First-principles data

Calculations on the (001) facet of hafnium titanium carbide (Hf₂TiC₃) (space group Immm) (4.8 Å thick) with PBE yield an electronic density of states near the Fermi level (within about 0.2 eV) of 0.449 states/eV per atom. With PBE+D3(BJ), we obtain for a two-dimensional structure of ordered NiSe₀.₅Te₀.₅ (space group P4mm) (3 layers thick) an electronic density of states near the Fermi level (within about 0.2 eV) of 1.036 states/eV per atom.